Computed values

According to r2SCAN+U, MnP3O9 (P-1, no. 2) has an electron mass (along [1−10]) of 1.7 m_e.

According to DFT-r2SCAN, LaP5 (P21/m, no. 11) has an electron mass (at 26° from the normal to the ab plane) of 0.47 m_e, an electron mass (along b) of 1.0 m_e and an electron mass (at 26° from a) of 1.2 m_e.